Sr2Pt5Ag5 (space group Pmmm), Cu substituting for Ag (12-fold site), 1 in 10
functional: r²SCAN
density of states within about 0.4 eV of the Fermi level: 0.352 states/eV per atom

InZn2Hf3 (space group P4/mmm, No. 123)
functional: DFT-LDA
density of states within about 0.4 eV of the Fermi level: 0.765 states/eV per atom

AgCu2 (space group Cm), neutral Ag vacancy (site 1 of 3), 36-atom cell
functional: r2SCAN+D3(BJ)
density of states within about 0.4 eV of the Fermi level: 0.284 states/eV per atom

W4BaO12 (space group Im-3m, No. 229), neutral interstitial O, supercell of 34 atoms
functional: GAM
density of states within about 0.4 eV of the Fermi level: 0.373 states/eV per atom

Al4Nb7TiC4 (space group P3m1, No. 156)
functional: r2SCAN+SOC
density of states within about 0.4 eV of the Fermi level: 0.355 states/eV per atom

PtZn4Co4 (space group Cm)
functional: DFT-LDA
density of states within about 0.4 eV of the Fermi level: 1.058 states/eV per atom
spin polarisation near the Fermi level: -62.85 %
largest spin moment on one atom: 1.330 μB

AlWNb2C2 (space group P3m1, No. 156), Mo dopant on a W site (3-fold site), 1 of 8 replaced
functional: r2SCAN+rVV10
remark: doubtful: the cells may differ in a second way, such as a distortion that only some of them made, so their differences needn't come from the stated change
density of states within about 0.4 eV of the Fermi level: 0.386 states/eV per atom

VTa3Hf2C6 (space group P3m1, No. 156), Ti dopant on a Hf site (site 2 of 2), 1 of 8 replaced
functional: OFR2
density of states within about 0.4 eV of the Fermi level: 0.294 states/eV per atom

Ta2TeSe2 (space group Pm, No. 6)
functional: GGA-PBEsol
density of states within about 0.4 eV of the Fermi level: 0.405 states/eV per atom

Hf3Si (space group Pm-3n, No. 223), Zr dopant on a Hf site, 1 of 24 replaced
functional: GGA-PBEsol
density of states within about 0.4 eV of the Fermi level: 1.075 states/eV per atom

ordered Mg0.625Zn0.375 (space group P63/mcm, No. 193), Au dopant on a Mg site (8-fold site), 1 of 20 replaced
functional: r2SCAN+SOC
density of states within about 0.4 eV of the Fermi level: 0.308 states/eV per atom

La2CuZn4Al3 (space group P-4m2), neutral Al-on-La antisite, 30-atom cell
functional: r²SCAN
density of states within about 0.4 eV of the Fermi level: 0.404 states/eV per atom

WHfSi (space group Pnma, No. 62), Zr dopant on a Hf site, 1 of 8 replaced
functional: BEEF-vdW
density of states within about 0.4 eV of the Fermi level: 0.403 states/eV per atom

Mo3W5Ta (space group P-1, No. 2), neutral W antisite on the Mo site (site 4 of 4), supercell of 36 atoms
functional: r²SCAN
density of states within about 0.4 eV of the Fermi level: 0.411 states/eV per atom

Al7CuY2 (space group P4mm, No. 99), neutral vacancy on the Al sublattice (site 2 of 5), supercell of 30 atoms
functional: GGA-PBEsol
density of states within about 0.4 eV of the Fermi level: 0.332 states/eV per atom

Ag2V3SbS6 (space group P31m, No. 157)
functional: r2SCAN+SOC
density of states within about 0.4 eV of the Fermi level: 0.533 states/eV per atom

Rh5Sc2B2Si (space group P4/mbm, No. 127), C dopant on a B site, 1 of 8 replaced
functional: GGA-PBEsol
density of states within about 0.4 eV of the Fermi level: 0.278 states/eV per atom

InAu2Zr3 (space group P4/mmm, No. 123), neutral vacancy on the Zr sublattice (next to 8 Au and 4 Zr), supercell of 24 atoms
functional: GGA-PBEsol
density of states within about 0.4 eV of the Fermi level: 0.883 states/eV per atom

InCo2Sc (space group P4/mmm, No. 123), neutral In antisite on the Sc site, supercell of 32 atoms
functional: r²SCAN
density of states within about 0.4 eV of the Fermi level: 0.476 states/eV per atom

Sn3Pt2 (space group P63/mmc, No. 194), Ru dopant on a Sn site (10-fold site), dopant: Ru, 5.56%
functional: TM
remark: doubtful: the cell isn't fully relaxed
density of states within about 0.4 eV of the Fermi level: 0.414 states/eV per atom

V3Al (space group Pm-3n)
functional: HISS
density of states within about 0.4 eV of the Fermi level: 0.566 states/eV per atom
spin polarisation near the Fermi level: -32.56 %
largest spin moment on one atom: 0.635 μB

CoPdAu2In (space group P3m1)
functional: GGA-PBEsol
density of states within about 0.4 eV of the Fermi level: 0.948 states/eV per atom
largest spin moment on one atom: 1.888 μB

Zr2WTi2C5 (space group R-3m), B substituting for C (next to 6 Ti), 1 in 20
functional: r2SCAN+SOC
density of states within about 0.4 eV of the Fermi level: 0.235 states/eV per atom

TaS2, As dopant on a S site in a sheet, 1 of 24 replaced
functional: GGA-PBEsol
density of states within about 0.4 eV of the Fermi level: 0.432 states/eV per atom